DFT results

HSE06 run on Cs4 Ge4 O17 Pa3 (space group C2/m, #12) finished: maximum magnitude of the atomic-sphere moment μ(Pa) = 0.51 μ_B
HSE06 run on Rb2Cu(H2P2O7)2·2H2O (space group P-1, #2) finished: maximum magnitude of the atomic-sphere moment μ(Cu) = 0.81 μ_B
HSE06 run on FeAuO3 (space group C2/m) finished: maximum magnitude of the atomic-sphere moment μ(Fe) = 3.88 μ_B, maximum magnitude of the atomic-sphere moment μ(O) = 0.11 μ_B
HSE06 run on C16H20CuMo6N6O22 (space group P-1) finished: maximum magnitude of the atomic-sphere moment μ(Cu) = 0.79 μ_B